formula & symmetry & functional & result \\
\hline
Na4Mn2(P2O7)F6 & P2/c & r2SCAN+U & shortest P–O bond length 1.50 Å; shortest Mn–F bond length 1.84 Å; shortest Na–F bond length 2.28 Å; shortest Na–O bond length 2.30 Å \\
trigonal RbMn2PuBr8 & P-3, #147 & r2SCAN+U & shortest Mn–Br bond length 2.43 Å; shortest Pu–Br bond length 2.89 Å; shortest Rb–Br bond length 4.00 Å \\
monoclinic Pd6AuZn & C2/m, #12 & r²SCAN & shortest Pd–Zn bond length 2.69 Å; Pd–Pd nearest-neighbor distance 2.70 Å; shortest Pd–Au bond length 2.80 Å \\
orthorhombic ZrNb2B4 & Immm, #71 & r²SCAN & B–B nearest-neighbor distance 1.86 Å; shortest Nb–B bond length 2.41 Å; shortest Zr–B bond length 2.50 Å \\
tetragonal Sc2CuGa8 & P4/mmm, #123 & r²SCAN & shortest Cu–Ga bond length 2.49 Å; Ga–Ga nearest-neighbor distance 2.70 Å; shortest Sc–Ga bond length 2.86 Å \\
tetragonal La2Rh5InSi2 & P4/mbm, #127 & r²SCAN & shortest Rh–Si bond length 2.41 Å; shortest La–Si bond length 2.89 Å; shortest Rh–In bond length 2.95 Å \\
hexagonal Y3Pd2AgIn3 & P-62m, #189 & r²SCAN & shortest Ag–In bond length 2.82 Å; shortest Pd–In bond length 2.89 Å; shortest Y–Pd bond length 3.03 Å \\
rhombohedral InAlCr2O6 & R3, #146 & r2SCAN+U & shortest Al–O bond length 1.90 Å; shortest Cr–O bond length 1.97 Å; shortest In–O bond length 2.07 Å \\
monoclinic MgPdAu4 & C2/m, #12 & r²SCAN & shortest Mg–Au bond length 2.86 Å; shortest Pd–Au bond length 2.86 Å \\
orthorhombic TaNb12Sn3 & Pmmm, #47 & r²SCAN & Nb–Nb nearest-neighbor distance 2.55 Å; shortest Ta–Nb bond length 2.91 Å; shortest Nb–Sn bond length 2.96 Å \\
tetragonal Co4Ni15Zn & P4/mmm, #123 & r²SCAN & shortest Co–Ni bond length 2.44 Å; shortest Ni–Zn bond length 2.47 Å \\
tetragonal Ti3Mn2Cu & P4/mmm, #123 & r²SCAN & shortest Ti–Mn bond length 2.65 Å; shortest Ti–Cu bond length 2.67 Å \\